Simulation summary

CuAl2 in I4/mcm, (100) surface, C16 structure, 18.0 Å slab, relaxed in the 1×1 cell, a cut that shares one atomic plane's atoms between the two sides, with Al outermost on both sides, on one of the slab's two faces, for the outermost Al atom / r2SCAN / shorter of the 2 distinct Al–Cu nearest-neighbour distances: 2.396 Å / longer of the 2 distinct Al–Cu nearest-neighbour distances: 2.527 Å